DFT results

We ran r2SCAN on tetragonal PdPtHg2 in No. 123 and found that its computed E_g is 0.00 eV.